{"compound": "HfSnSi2O8", "space_group": "P1", "method": "HSE06", "remark": "doubtful: it includes the strain energy of another functional's geometry", "energy of mixing from HfSi3O8 and HfSn3O8 in the C2 structure [meV/atom]": 7.092}